| Formula | Space group | Case | Theory | Remark | Result |
|---|---|---|---|---|---|
| ordered Hf₀.₅Zr₀.₅O₂ | P2₁ | Siᵢ, an ordered alloy, in the growth that favours it most, with chemical potentials relative to the elements of -0.02 eV for Si | r2SCAN with HSE06 band edges | a lower state may be missing; an unsure finite-size correction; not checked against measurements | charge-state +4 formation energy (EF at the VB maximum) -9.95 eV; formation energy for EF in the middle of the band gap 1.46 eV |
| amorphous indium gallium zinc oxide with an atomic ratio of In:Ga:Zn = 2:1:3 | - | H atom (neighbours Zn at 1.55 Å (which has 2 O), Zn at 2.04 Å (4 O); nearest O at 2.74 and 2.79 Å) at an O vacancy holding two H (charge 0; as two H on metals; the missing O was bonded to 1 In and 2 Zn; nearest metals Zn at 2.2 Å, In at 2.2 Å, Zn at 2.4 Å, In at 2.9 Å and Zn at 3.2 Å) | LAK on r2SCAN geometries | such values missed their lab check, which had only other elements; a learned potential made the glass | ²H QCC (C_Q) 0.077 MHz; asymmetry ηQ of the quadrupole coupling tensor 0.18 |
| bare W(110) | - | inhibitor layer of ethanethiol (bound by EtSH → C2H5S* + ½ H2), 1.48 nm² cell | optB88-vdW//r2SCAN+rVV10 | r2SCAN+rVV10 missed its lab check on layers' densities and losses; the full layer's count is a toss-up | reaction energy per molecule for raising the grafting density from 5.4 to 6.1 nm⁻² -2.03 eV; reaction energy per molecule for raising the grafting density from 6.1 to 6.7 nm⁻² -0.32 eV |
| hydroxylated monoclinic ZrO2(-111), with 4.5 bridging OH per nm² | - | HfCl4 adsorbed on a full inhibitor layer of butanal (bound by butanal + H* → C4H9O*; 3.0 per nm²), less one molecule per cell,, 1.33 nm² cell | optB88-vdW//r2SCAN+rVV10 | not checked against measurements; includes a rearrangement of the surface | molecular ΔE_ads (negative for binding) -2.70 eV |
| a shorted capacitor of polar (Pca21) Hf0.5Zr0.5O2 (111) between Pd(111) electrodes | - | 6 cation planes thick, ordered alloy, fcc Pd strained to fit the film, abrupt single-domain model, polarization counted from cubic fluorite | r2SCAN+rVV10 | the same calculation in HSE06 missed its lab check | electron injection barrier at the electrode from which the polarization points away 2.35 eV; Φn (P pointing toward the interface) 2.18 eV; hole Schottky barrier height with polarization pointing away from the interface 2.24 eV; Φp (P pointing toward the interface) 2.41 eV |
| SiH₃Cl* → SiH₃* + Cl* on the Si-terminated NbSi₂(101̄2) surface | - | - | RPBE//rev-vdW-DF2 | - | forward barrier Ea,fwd, referenced to the adsorbed reactant 0.24 eV; transition-state energy referenced to the vapour-phase reactant 0.02 eV |
| Ba2 Mg3 Si4 | C2/m | r2SCAN structure, axes b < a < c | DFT-HSE06 | - | product of bulk resistivity and electron mean free path ρ0λ (constant λ, conductivity averaged over directions) 105 ×10⁻¹⁶ Ω m² |
| non-crystalline In-Ga oxide of metal composition In:Ga = 1:2 | - | O atom (bonded to 2 In and 1 Ga; 3.54 Å from the defect) at interstitial H (charge -1; as H on metal; nearest metals Ga at 1.8 Å, In at 1.9 Å, In at 2.7 Å, Ga at 2.9 Å and Ga at 3.4 Å) | LAK on r2SCAN geometries | such values missed their lab check; a learned potential made the glass; usually not the lowest form at this charge | ¹⁷O C_Q 5.28 MHz |
| tungsten disilicide | I4/mmm | single Si self-diffusion hop by the vacancy mechanism, 2.58 Å jump with fractional vector 0, 0, 0.33 | RPBE | not checked against measurements | activation barrier for the jump 1.15 eV |
| a-Si₃N₄ with an areal density of 4.3 per nm² for NH₂ and 4.3 per nm² for NH | - | reaction [CH3O3S]* + Ru(tmm)(CO)3 → [CH3O3S]Ru(tmm)(CO)2* + CO (Ru(tmm)(CO)3 = tricarbonyl(trimethylenemethane)ruthenium) at a full inhibitor layer of methanesulfonic acid (bound by MeSO3H + NH2* → CH3SO3* + NH3; 3.4 per nm²), less one molecule per cell,, 1.16 nm² cell | r2SCAN+rVV10 | not checked against measurements; its edge-sharing tetrahedra may be unusually reactive; one patch of a glass that a learned potential made; the slab has a lower form | ΔEr for forming the adsorbed products from the non-interacting reactants 0.83 eV; net reaction energy with reactants and products at infinite separation 1.01 eV |
| ZrO₂ (polar orthorhombic, Pca2_1) co-doped with La on 3.12% and Ga on 3.12% of cation sites, with charge-compensating vacancies on 1.56% of the O sublattice | - | stress-free, one quasi-random Zr30LaGaO63 cell, uniform polarization reversal through the tetragonal structure | DFT-r2SCAN | the same calculation in r2SCAN+rVV10 missed its lab check; real films switch at far lower fields | intrinsic switching field from the maximum slope of the energy path, forward 7.4 MV/cm; intrinsic coercive field from the maximum slope of the switching path, backward 5.2 MV/cm |
| amorphous indium gallium zinc oxide with an atomic ratio of In:Ga:Zn = 2:1:1 | - | Zn atom (bonded to 4 O; 3.81 Å from the defect) at interstitial H (charge -1; as H on metal; nearest metals Zn at 1.6 Å, In at 2.1 Å, Ga at 2.7 Å, Zn at 2.8 Å and In at 3.2 Å) | DFT-r2SCAN | such values missed their lab check; a learned potential made the glass; usually not the lowest form at this charge | QCC C_Q for Zn-67 -38.2 MHz; asymmetry ηQ of the quadrupole coupling tensor 0.13 |
| near-interface Ga dangling bond with three N back-bonds at HfO₂/GaN(0001) | - | 0.7 Å into the GaN from interface 1, the Ga face, (0001), of GaN against HfO2, total charge 0, reaction: Ga• + H2 → Ga-H + H | DFT-HSE06 | one path at one site in one model; the end was held apart, and is no minimum; the released atom ends up bonded, not free; not checked against measurements | relative energy of the final state (zero: separated neutral dangling bond and H₂ gas molecule) 1.18 eV |
| HfO₂:Al,Ta (6.25 and 6.25 cat%, respectively) in the monoclinic P21/c phase | - | clamped to the polar phase's (001) plane at +2% biaxial strain, in its own lowest orientation, one quasi-random Hf28Al2Ta2O64 cell | DFT-PBEsol | not checked against measurements | direction-averaged clamped-strain static permittivity 18.9; εr,⊥ (static, clamped), long axis and twofold axis in the film's plane 21.4; ε∞ (mean) 4.94; smallest eigenvalue of the static εr tensor at zero strain change 15.9; intermediate principal value of the clamped static dielectric tensor 19.2; maximum principal static dielectric constant, strain-clamped 21.5 |
| amorphous indium gallium zinc oxide with an atomic ratio of In:Ga:Zn = 1:3:2 | - | O atom (neighbours Ga at 1.85 Å (which has 4 O), Ga at 1.90 Å (4 O), Zn at 2.19 Å (5 O), Ga at 2.26 Å (5 O); 3.11 Å from the defect) at an O vacancy holding one H (charge -1; as H on metal; the missing O was bonded to 1 Ga and 3 Zn; nearest metals Ga at 1.6 Å, Zn at 1.6 Å, Ga at 2.0 Å, Ga at 3.2 Å and Ga at 3.3 Å) | LAK on r2SCAN geometries | such values missed their lab check; a learned potential made the glass; it may ionize in a larger cell; metals trap two of the electrons, and in HSE06 such forms are almost never as stable as charge +1 | ¹⁷O C_Q 4.23 MHz; asymmetry ηQ of the quadrupole coupling tensor 0.76 |
| BCl⁺ formation from gaseous BClI⁺ by neutral loss of I | - | - | ωB97M-V//ωB97X-D3(BJ) | not checked against measurements | ΔE_diss(0 K) 4.70 eV |
| aqueous half-reaction [Cu(HS)(H2O)4]⁺ + e⁻ ⇌ [Cu(HS)(H2O)] + 3 H2O | - | ligand, in any protonation state: sulfide | r2SCAN-D4/SMD//B3LYP-D4 with no outer waters and a literature proton hydration energy | the same calculation in ωB97M-V/SMD missed its lab check; the method's mean absolute error on like measurements is 0.26 V | standard reduction potential vs. SHE 0.46 V |
| CH3C(CH2)N adsorbed on Ni(111) | - | - | rev-vdW-DF2 | - | q_Bader(ads) -0.64 e; ΔΦ (after minus before adsorption) at one adsorbate per 0.85 nm² -0.77 eV; highest harmonic wavenumber of the adsorbate 3027 cm⁻¹ |
| iron substituting for titanium at the 180-degree domain wall on (100) in tetragonal BaTiO₃ | - | with a and b clamped to SrTiO3, charge -1, defect at (0.5, 0.5, 0.5) of the non-polar parent's cell, one defect per 65 Å² of wall, wall moving held flat | r2SCAN+rVV10 | not checked against measurements; uncorrected for its images' field, which can attract the wall | Eb (wall step through the defect, easier direction) 0.169 eV; domain-wall step barrier through the defect, harder direction 0.169 eV; overall energy barrier for the domain wall to pass the defect, easier direction 0.306 eV; highest overall energy barrier for domain-wall motion past the defect in the harder direction 0.306 eV |
| the reaction Ti(CH3)2(Cp)* → Ti(CH3)2* + (Cp)* on Si-terminated C49-TiSi2(021) (axes a < c < b) | - | - | harmonic transition-state theory on rev-vdW-DF2 | this method missed its lab check on barriers | log10 of the forward rate constant in s⁻¹ at 200 °C -3.4; log10 of the forward rate constant in s⁻¹ at 300 °C -0.4; log10 of the forward rate constant in s⁻¹ at 400 °C 1.8 |
| As2 Ni4 Y1 | P4₂/mnm | r2SCAN structure | r2SCAN + SOC + Boltzmann transport with a constant relaxation time | the same calculation in r2SCAN missed its lab check on Hall coefficients for a constant mean free path; a component's sign depends on the scattering that is assumed | ordinary Hall coefficient for B ∥ a and ωcτ ≪ 1 at 295 K (RH < 0 for electrons) 2.05 ×10⁻¹⁰ m³/C; low-field ordinary Hall coeff. (295 K, B ∥ c, n-type negative) 7.89 ×10⁻¹⁰ m³/C; direction-averaged initial slope dρ_H/dB of the ordinary Hall resistivity at 295 K (negative if electron-like) 4.00 ×10⁻¹⁰ m³/C |
| cubic diamond (carbon) | - | Br(C), charge +1, no free-carrier scattering, 1e20 defects/cm³ | HSE06 (partly with r2SCAN force constants) + T-matrix and Boltzmann transport | the same calculation in r2SCAN missed its lab check on dopants that give free carriers; from a small supercell, whose images affect the defect strongly; the force constants are rough | relative decrease in lattice thermal conductivity κL at room temperature 83 %; defect contribution to the thermal resistivity at room temperature 1.9 m K/kW |
| Cu on a Ni site at the Σ7 (321)[1̄11] symmetric tilt grain boundary of CsCl-structured NiAl | - | most stable site, one solute atom per 0.92 nm² | DFT-r2SCAN | - | shortest Cu-Al distance from the solute 2.42 angstrom; shortest Cu-Ni distance from the solute 2.59 angstrom; Bader charge on the Cu solute atom -1.01 e; Voronoi volume of the Cu solute 13.7 Å³ |
| reaction MoO2I2(g) + 3/8 (CH3)2NNH2(g) → Mo(s) + 3/4 CO2(g) + 3/8 N2(g) + 1/2 H2O(g) + 2 HI(g) | - | - | ωB97M(2) with measured sublimation enthalpies | the same calculation in ωB97M-V missed its lab check | enthalpy change of the reaction at 298 K 0.40 eV |